{"formula": "C₇H₆AgNO₂", "sg": "Pna2₁, orthorhombic", "xc": "r2SCAN+rVV10", "⟨q_Bader⟩(Ag) [e]": 0.59, "⟨q_Bader⟩(C) [e]": 0.27, "⟨q_Bader⟩(O) [e]": -1.25, "⟨q_Bader⟩(N) [e]": -1.20, "⟨q_Bader⟩(H) [e]": 0.20}
{"formula": "TaNb₂VTe₈", "sg": "R3m, rhombohedral", "xc": "r2SCAN+rVV10", "⟨q_Bader⟩(Ta) [e]": 1.29, "⟨q_Bader⟩(Nb) [e]": 1.21, "⟨q_Bader⟩(V) [e]": 1.13, "⟨q_Bader⟩(Te) [e]": -0.60}
{"formula": "Tl₃Pb₂NpSe₆", "sg": "C2/m, monoclinic", "xc": "r2SCAN+rVV10", "⟨q_Bader⟩(Tl) [e]": 0.56, "⟨q_Bader⟩(Pb) [e]": 0.96, "⟨q_Bader⟩(Np) [e]": 1.84, "⟨q_Bader⟩(Se) [e]": -0.90}
{"formula": "TiCuZnGa", "sg": "Pmmm, orthorhombic", "xc": "r²SCAN", "⟨q_Bader⟩(Ti) [e]": 1.28, "⟨q_Bader⟩(Cu) [e]": -0.51, "⟨q_Bader⟩(Zn) [e]": -0.25, "⟨q_Bader⟩(Ga) [e]": -0.52}
{"formula": "Y₂Au₆In", "sg": "C2/m, monoclinic", "xc": "r²SCAN", "⟨q_Bader⟩(Y) [e]": 1.81, "⟨q_Bader⟩(Au) [e]": -0.71, "⟨q_Bader⟩(In) [e]": 0.65}
{"formula": "Ir₅Ga₄Al", "sg": "P4/mmm, tetragonal", "xc": "r²SCAN", "⟨q_Bader⟩(Ir) [e]": -1.16, "⟨q_Bader⟩(Ga) [e]": 0.88, "⟨q_Bader⟩(Al) [e]": 2.29}
{"formula": "SrAg₂Ga", "sg": "P6₃/mmc, hexagonal", "xc": "r²SCAN", "⟨q_Bader⟩(Sr) [e]": 1.41, "⟨q_Bader⟩(Ag) [e]": -0.64, "⟨q_Bader⟩(Ga) [e]": -0.14}
{"formula": "CoNiPd3", "sg": "P21/m", "xc": "r²SCAN", "⟨q_Bader⟩(Co) [e]": 0.46, "⟨q_Bader⟩(Ni) [e]": 0.18, "⟨q_Bader⟩(Pd) [e]": -0.21}
{"formula": "Hf₂InC (hafnium indium carbide)", "sg": "R3m, rhombohedral", "xc": "r²SCAN", "⟨q_Bader⟩(Hf) [e]": 1.58, "⟨q_Bader⟩(In) [e]": -0.87, "⟨q_Bader⟩(C) [e]": -2.30}
{"formula": "Sc3BiPO", "sg": "P21/m", "xc": "r²SCAN", "⟨q_Bader⟩(Sc) [e]": 1.69, "⟨q_Bader⟩(Bi) [e]": -1.69, "⟨q_Bader⟩(P) [e]": -2.00, "⟨q_Bader⟩(O) [e]": -1.39}
{"formula": "Sc4CoNi3", "sg": "P4/mmm", "xc": "r²SCAN", "⟨q_Bader⟩(Sc) [e]": 1.47, "⟨q_Bader⟩(Co) [e]": -1.46, "⟨q_Bader⟩(Ni) [e]": -1.47}
{"formula": "ScMg₂Pt₂", "sg": "Pmmn, orthorhombic", "xc": "r²SCAN", "⟨q_Bader⟩(Sc) [e]": 1.65, "⟨q_Bader⟩(Mg) [e]": 1.53, "⟨q_Bader⟩(Pt) [e]": -2.36}
{"formula": "Sc₂TiRh₃", "sg": "P4/mmm, tetragonal", "xc": "r²SCAN", "⟨q_Bader⟩(Sc) [e]": 1.56, "⟨q_Bader⟩(Ti) [e]": 1.50, "⟨q_Bader⟩(Rh) [e]": -1.54}
{"formula": "Sn₃SeS₂", "sg": "P-3m1, trigonal", "xc": "r2SCAN+rVV10", "⟨q_Bader⟩(Sn) [e]": 1.00, "⟨q_Bader⟩(Se) [e]": -0.92, "⟨q_Bader⟩(S) [e]": -1.05}
{"formula": "HfTaAlC", "sg": "P-6m2", "xc": "r²SCAN", "⟨q_Bader⟩(Hf) [e]": 1.50, "⟨q_Bader⟩(Ta) [e]": 1.11, "⟨q_Bader⟩(Al) [e]": -0.54, "⟨q_Bader⟩(C) [e]": -2.08}
{"formula": "Rb3KI4", "sg": "P2/c", "xc": "r2SCAN+rVV10", "⟨q_Bader⟩(Rb) [e]": 0.82, "⟨q_Bader⟩(K) [e]": 0.84, "⟨q_Bader⟩(I) [e]": -0.82}